DFT results

PBEsol ΔSCF on r2SCAN+rVV10 geometries predicts that a surface W atom (bonded to 10 W, and to O of the adsorbate; 0.1 Å above the adsorbate-free surface's top heavy atom; one of 2 alike) beside reacted Si(OEt)4 (split into C6H15O3Si (on W) and C2H5O (on W)) on clean W(110) (adsorbed at a surface density of 0.88 × 10¹⁴ per cm²) (remark: its lab check passed, but had no case like this; other products may be lower) has a core-level W 4f7/2 binding energy (from the Fermi level, calibrated to one measured line) of 31.35 eV and a core-level W 4f7/2 binding-energy shift (relative to the substrate's own line) of -0.04 eV.